Within revPBE+D3(BJ), In<sub>4</sub>Sb<sub>3</sub>P in P-43m, No. 215 is found to have an energy of mixing from InSb and InP in the F-43m structure of 31.69 meV/atom.